Simulation summary

r2SCAN+rVV10 run on hexagonal CdS(10-10)/ScVO4(100) interface finished: interface separation energy = 0.295 J/m^2, smallest cross-interface atomic separation = 2.52 angstrom, interfacial dipole shift = 0.292 eV
r2SCAN+rVV10 run on ZrN(100)/ZrB12(100) interface finished: interface separation energy = 2.65 J/m^2, smallest cross-interface atomic separation = 1.57 angstrom, contact potential difference Φ(ZrN) − Φ(ZrB12) = -2.73 eV
r2SCAN+rVV10 run on CsCl(110)/Ag2SeO4(011) interface finished: interface separation energy = 0.753 J/m^2, smallest cross-interface atomic separation = 2.57 angstrom, interfacial dipole shift = -1.39 eV
r2SCAN+rVV10 run on Os(10-10)/TiSe(10-10) interface finished: interface separation energy = 3.46 J/m^2, smallest cross-interface atomic separation = 2.41 angstrom, contact potential difference Φ(Os) − Φ(TiSe) = 1.26 eV